First-principles data

We ran HSE06 on a Hf-on-Al substitution complexed with a Hf-on-Al substitution (HfAl–HfAl) in α-aluminum(III) oxide (R$\bar{3}$c) (charge -1, spin 1/2, about Ci symmetry, nucleus: Al with 6 O at 1.84 to 2.00 Å, 2.91 Å from the atom with the most spin, mean of 2 alike) (remark: the isotropic part lacks core polarization) and found that its a$_{iso}$(²⁷Al) is 9.11 MHz and its ²⁷Al dipolar hyperfine coupling b (A$_{∥}$ = a$_{iso}$ + 2b) is 0.39 MHz.

When an Au-on-Al substitution (AuAl) in aluminium nitride (AlN) (charge +2, spin 1, about C3v symmetry, nucleus: Al with 4 N at 1.86 to 1.92 Å, 1.92 Å from the atom with the most spin, mean of 3 alike) is calculated with PBEsol on HSE06 geometries (remark: the isotropic part lacks core polarization), the a$_{iso}$(²⁷Al) is -4.81 MHz and the ²⁷Al dipolar hyperfine coupling b (A$_{∥}$ = a$_{iso}$ + 2b) is 0.22 MHz.